Simulation summary

| formula | system | method | remark | result |
|---|---|---|---|---|
| decomposition of CoCl2* to CoCl* + Cl* over Al/Co-terminated CoAl(110) in the presence of coadsorbed CH3 (6.6 nm⁻²) | simulation cell of 0.91 nm² in the surface plane | harmonic transition-state theory on optB88-vdW//rev-vdW-DF2 | the same calculation in rev-vdW-DF2 missed its lab check on clean surfaces' barriers; the layer rearranges into a higher form than its reference, and a lower one may exist | log10 of the forward rate constant in s⁻¹ (200 °C) 6.1; log10 of the forward rate constant in s⁻¹ (300 °C) 7.2; log10 of the forward rate constant in s⁻¹ (400 °C) 8.0 |
| the reaction SiHI3* → SiHI2* + I* on Si-terminated HfSi(210) (axes b < c < a) | - | RPBE//rev-vdW-DF2 | an adsorbate has partly split; it probably has a faster way to split; further bonds break past the saddle; the top lies below the separated reactants or products | activation barrier from the adsorbed reactant -0.04 eV |